Computed values

Y2GaSe [R-3m] was studied in r²SCAN, where its shortest Y–Se distance equals 2.92 Å and its shortest Y–Ga distance equals 2.94 Å.
Sn4In3CaBa2 [P-4m2] was studied in r²SCAN, where its worst-axis ρ0λ equals 24.6 ×10⁻¹⁶ Ω m².